PBE+D3(BJ) gives a 2D slab of ordered NiSe0.5Te0.5 (R3m) (2 layers) a cleavage energy of 0.8 J/m².